{"compound": "AlSb", "space_group": "P42/mnm", "system": "(100) surface, 7.5 Å film", "method": "BLYP", "remark": "doubtful: it includes the strain energy of another functional's geometry", "surface formation energy [J m-2]": 0.19}